First-principles data

With transition-state theory with Eckart tunneling on PBE0-D3(BJ)//ωB97X-D3(BJ), we obtain for the gas-phase formation of MoO2(SiHCl2)I and HI from MoO2I2 and SiH2Cl2 by silylation (remark: not checked against measurements) a decadic logarithm of the reaction rate constant in cm³ per molecule per second at 100 °C in the high-pressure limit of -35.0, a decadic logarithm of the reaction rate constant in cm³ per molecule per second at 200 °C in the high-pressure limit of -30.7, a decadic logarithm of the reaction rate constant in cm³ per molecule per second at 300 °C in the high-pressure limit of -27.9 and a decadic logarithm of the reaction rate constant in cm³ per molecule per second at 400 °C in the high-pressure limit of -25.9.
With r²SCAN+rVV10, we obtain for the reaction PH2C(CH3)3(g) → PHC(CH3)3* + H* (dissociative adsorption; PHC(CH3)3 goes to the As atom and H to the Ga atom) at two top atoms that face each other across a trough (bare Ga and bare As) on clean (110) surface of GaAs (1.35 nm² surface cell) a QTAIM (Bader) charge of the reacting Ga atom at the transition state of 0.78 e, a QTAIM (Bader) charge of the reacting As atom at the transition state of -0.62 e, a QTAIM (Bader) charge of the reacting P atom at the transition state of 1.05 e and a QTAIM (Bader) charge of the reacting H atom at the transition state of -0.34 e.
With HSE06 on r²SCAN geometries, we obtain for an O atom (bonded to 2 Ga and 1 Zn; 3.53 Å from the defect) at interstitial H (charge -1; as H on metal; nearest metals Ga at 1.7 Å, Zn at 1.8 Å, Ga at 2.7 Å, Ga at 3.1 Å and In at 3.2 Å) in amorphous InGaZnO_x (In/Ga/Zn molar ratio 2/3/1) (remark: such values missed their lab check; a learned potential made the glass; usually not the lowest form at this charge) a nuclear quadrupole coupling constant C_Q of ¹⁷O of 5.03 MHz.
Calculations on Te_As in luzonite Ga0.75Al0.25As (ordered phase of the alloy) with r²SCAN with HSE06 band edges (remark: this method missed its lab check) yield a highest thermodynamically stable charge state of 1 e and a lower end of the stable charge-state range of 0.00 e.